Within r²SCAN+rVV10//rev-vdW-DF2, the reaction Al(acac)(CH3)* → Al(acac)* + CH3* on Ni(111) (acac: acetylacetonate) (remark: the same calculation in rev-vdW-DF2 missed its lab check; the barrier may be too low, as DFT didn't follow the whole path) is found to have an activation energy (E_a) relative to the adsorbed reactant state of 1.02 eV.